Calculated properties

| crystal | symmetry | functional | density of states at the Fermi level [per eV per atom] |
|---|---|---|---|
| Y2Co2Te | P63/mmc | r²SCAN | 0.36 |